Simulation summary

- TaMoCo5Rh (P4/mmm): MACE-MPA-0 (machine-learned potential) volume 12.4 Å³/atom
- NbSn2S3Se3 (R3), under 2 GPa pressure: rev-vdW-DF2 volume 23.1 Å³/atom
- W4Mo3 (I4/mmm), ε_[110] = -1%, uniaxial: PET-MAD-S 1.6 (machine-learned potential) volume 15.8 Å³/atom
- BeP2 (P21/c), under 5 GPa pressure: SevenNet-0+D3(BJ) (machine-learned potential) volume 14.9 Å³/atom